Computed values

The Zn-Fe pair (Zn(Ga)–Fe(Ga)) in beta-gallium sesquioxide [C2/m, No. 12] (charge 0, spin 2, on the Ga site with 4 O at a mean 1.84 Å and the Ga site with 6 O at a mean 2.00 Å, about C1 symmetry) was studied in PBEsol on HSE06 geometries, where its spin population summed over all Fe atoms equals 3.15 electrons, its spin population summed over all Ga atoms equals 0.05 electrons, its spin population summed over all O atoms equals 0.78 electrons and its spin population summed over all Zn atoms equals 0.02 electrons.

Within HSE, the Sc-Fe pair (Sc(Ga)–Fe(Ga)) in wurtzite gallium mononitride [P6₃mc, No. 186] (+1 charge state, S = 2, near-C1 symmetry) is found to have a spin population summed over all Fe atoms of 3.74 electrons, a spin population summed over all Ga atoms of 0.13 electrons, a spin population summed over all N atoms of 0.13 electrons and a spin population summed over all Sc atoms of 0.00 electrons.